Calculated properties

In experiments on Cs2AgBiBr6 (Fm-3m), the band gap is 1.9 eV (double perovskite). PBE0@PBE predicts that Cs2AgBiBr6 (Fm-3m) has a computed Eg of 2.8 eV.